Computed values

Formula & Symmetry & System & Method & Remark & Distance from the P atom to its nearest neighbour, O (charge +3) [Å] & Distance from the P atom to its nearest neighbour, O (charge 0) [Å] & Distance from the P atom to its nearest neighbour, O (charge -1) [Å] \\
\hline
magnesium aluminium oxide spinel & Fd-3m & P interstitial & HSE06 hybrid DFT & this charge state isn't settled & 1.59 & 1.62 & 1.68 \\